Simulation summary

DFT-HSE06 run on orthorhombic TaZrZn (Cmme) (remark: doubtful: it includes the strain energy of another functional's geometry) finished: formation energy per atom = 0.0 eV atom⁻¹
DFT-PBEsol run on tetragonal ZnCuTi₂ (I4/mmm) finished: formation energy per atom = -0.1 eV atom⁻¹